Simulation summary

Crystal; Symmetry; Functional; Average DOS within approximately ±0.4 eV of the Fermi level [states/eV per atom]
Pt₃Al; Pm3̄m, No. 221; MS-PBEl; 0.529